Q: What does CCSD(T)//PBE0-D3(BJ) give for the gas-phase reaction SiH2(NHtBu)2 → SiH2(NH2)(NHtBu) + Me2C=CH2 (remark: not checked against measurements)?
A: The reaction enthalpy ΔH_r at T = 298 K is 62.5 kJ/mol.

Task: estimate the r²SCAN-D4//PBE0-D3(BJ) result for the gas-phase reaction RuH2(PF3)4 → RuH(PF3)4 + H (remark: not checked against measurements).
Answer: reaction enthalpy Δ_rH at T = 298 K 307.7 kJ/mol

Task: estimate the PBE0-D3(BJ) result for the gas-phase reaction CoBr2 + H2 → CoHBr + HBr (remark: not checked against measurements).
Answer: reaction enthalpy ΔH_r at T = 298 K 155.1 kJ/mol and ΔS_rxn at 298 K and 1 bar 33 J/(mol K)

Task: estimate the PW6B95-D3(BJ)//ωB97X-D3(BJ) result for the ligand-exchange pathway from SiBr4 + Si2H6 to SiHBr3 + SiH3SiH2Br in the gas phase (remark: not checked against measurements).
Answer: enthalpy change of the reaction at 298 K -4.7 kJ/mol

Q: What does ωB97M-V//PBE0-D3(BJ) give for the gas-phase reaction TaCl4(NiPr2) → TaHCl4 + iPrN=CMe2 (remark: not checked against measurements)?
A: The reaction enthalpy ΔH_r at T = 298 K is 183.3 kJ/mol, the Gibbs energy change on reaction at 298 K and 1 bar is 125 kJ/mol, the Gibbs energy change on reaction at 500 K and 1 bar is 84 kJ/mol and the Gibbs energy change on reaction at 700 K and 1 bar is 43 kJ/mol.

Task: estimate the ωB97M(2)//PBE0-D3(BJ) result for the gas-phase reaction WO2HCl → WO2 + HCl (remark: not checked against measurements).
Answer: reaction enthalpy ΔH_r at T = 298 K 372.3 kJ/mol

Q: What does PW6B95-D3(BJ)//ωB97X-D3(BJ) give for the homogeneous gas-phase silylation step Zn(C2H5)2 + SiH2Cl2 → Zn(SiHCl2)(C2H5) + C2H6 (remark: not checked against measurements)?
A: The enthalpy change of the reaction at 298 K is -56.1 kJ/mol.

Task: estimate the PBE0-D3(BJ)//ωB97X-D3(BJ) result for the gas-phase ligand exchange NbF5 + Al(CH3)2Cl → NbClF4 + Al(CH3)2F (remark: not checked against measurements).
Answer: enthalpy change of the reaction at 298 K 6.2 kJ/mol

Q: What does RPBE//PBE0-D3(BJ) give for the gas-phase reaction CH3CHCHN(CH3)CH3 → CH3CHCHNCH3 + CH3?
A: The reaction enthalpy Δ_rH at T = 298 K is 225.1 kJ/mol.

Q: What does ωB97M-V//ωB97X-D3(BJ) give for the gas-phase abstraction Ir(EtCp)(chd) + OH → Ir(cyclo[C(CH2CH2)CHCHCHCH])(chd) + H2O (chd: 1,3-cyclohexadiene) (remark: this method missed its lab check on transition metals' reaction enthalpies)?
A: The enthalpy change of the reaction at 298 K is -66.7 kJ/mol, the ΔG_r at 1 bar and 100 °C is -71.7 kJ/mol, the ΔG_r at 1 bar and 200 °C is -73.4 kJ/mol, the ΔG_r at 1 bar and 300 °C is -75.1 kJ/mol and the ΔG_r at 1 bar and 400 °C is -77.0 kJ/mol.

Task: estimate the ωB97M-V//PBE0-D3(BJ) result for the gas-phase reaction CH3NC(CH3)NCH2 → CH3CNCH3 + CH2N (remark: not checked against measurements).
Answer: reaction enthalpy Δ_rH at T = 298 K 312.2 kJ/mol

Task: estimate the PW6B95-D3(BJ)//ωB97X-D3(BJ) result for the gas-phase reaction Al(CH3)3 + cyclo[CH2SiH2CH2SiH2] → Al(CH2SiH2CH2SiH2CH3)(CH3)2 (second reactant: a molecular model of a carbosilane ring of two Si; surface modeled: a low-k organosilicate) (remark: not checked against measurements; the new group bends back onto the metal, which a surface may not allow).
Answer: enthalpy change of the reaction at 298 K -115.3 kJ/mol

Q: What does ωB97M-V//ωB97X-D3(BJ) give for the protolytic elimination of HCl from SiH2Cl2 + HN(CH3)2 to form SiH2ClN(CH3)2 in the gas phase?
A: The enthalpy change of the reaction at 298 K is 19.7 kJ/mol, the ΔG_r at 1 bar and 100 °C is 27.0 kJ/mol, the ΔG_r at 1 bar and 200 °C is 29.2 kJ/mol, the ΔG_r at 1 bar and 300 °C is 31.3 kJ/mol and the ΔG_r at 1 bar and 400 °C is 33.4 kJ/mol.

Task: estimate the ωB97M-V//PBE0-D3(BJ) result for the gas-phase reaction AlCl2F → AlClF + Cl (remark: not checked against measurements).
Answer: reaction enthalpy Δ_rH at T = 298 K 490.0 kJ/mol

Task: estimate the PBE0-D3(BJ)//ωB97X-D3(BJ) result for the gas-phase reaction SiCl3(CH2CH2CH3) + Si(O)(OSiH3)2 → SiCl(OSiH3)2(OSiCl2(CH2CH2CH3)) (second reactant: a molecular model of a silanone, which is an Si=O; surface modeled: silica) (remark: not checked against measurements).
Answer: enthalpy change of the reaction at 298 K -323.9 kJ/mol

Q: What does PBE0-D3(BJ)//ωB97X-D3(BJ) give for the gas-phase abstraction Ir(acac)(cod) + OH → Ir(CH3C(O)CHC(CH2)O)(cod) + H2O (acac: acetylacetonate, cod: 1,5-cyclooctadiene) (remark: the same calculation in ωB97M-V missed its lab check on transition metals' reaction enthalpies)?
A: The enthalpy change of the reaction at 298 K is -100.0 kJ/mol.